Formula	Symmetry	System	Method	γ$_{surf}$ [J m-2]
orthorhombic TmNiGa(001) slab	Pnma, No. 62	outermost layer Tm, subsurface Ni	r²SCAN	1.75
tetragonal Cd$_2$TeSe(100) slab	P$\bar{4}$m2, No. 115	outermost layer a half layer of CdTe, subsurface CdSe	r²SCAN+rVV10	0.50
cubic double perovskite Sr$_2$AlSbO$_6$(311) slab	-	outermost layer a half layer of Sb, subsurface SrO$_3$	r²SCAN	1.45
low-temperature Ag$_7$PS$_6$ argyrodite(110) slab	-	outermost layer AgS$_2$, subsurface 2 Ag	r²SCAN	0.33
triclinic Bi$_4$O$_7$(110) slab	P$\bar{1}$, No. 2	outermost layer Bi, subsurface O	r²SCAN	0.42
monoclinic Sr$_2$W$_2$N$_5$(100) slab	C2/m, No. 12	outermost layer N, subsurface W	r²SCAN	1.00
tetragonal SrPd$_2$Si$_2$(103) slab	I4/mmm, No. 139	outermost layer Pd, subsurface Si	r²SCAN	0.91
tetragonal Mn$_5$Si$_2$(100) slab	P4$_1$2$_1$2, No. 92	outermost layer Mn, subsurface Si	r²SCAN	1.72
Ba2O	P4/nmm	(001) surface, ending in Ba over O	r²SCAN+rVV10	0.24
orthorhombic NaIO$_2$F$_2$(010) slab	Cmcm, No. 63	outermost layer 2 O, subsurface IF$_2$	r²SCAN	0.24
LaCo2As2	I4/mmm	(101) surface, ending in half a plane of La over Co	r²SCAN	1.40
triclinic CaBiO(PO$_4$)	P$\bar{1}$, No. 2	(010) surface plane, outermost layer O, subsurface P	r²SCAN	0.70
monoclinic Hf$_5$TiN$_6$(001) slab	C2/m, No. 12	outermost layer a half layer of Hf$_2$Ti, subsurface 3 N	r²SCAN	2.85
Zr3Te2	I4/mmm	(001) surface, ending in Te over Zr	r²SCAN+rVV10	0.23
orthorhombic TiCoAs(210) slab	Pnma, No. 62	outermost layer As, subsurface Ti	r²SCAN	1.68
SrCdGe	Pnma	(001) surface, ending in Sr over Ge	r²SCAN	0.79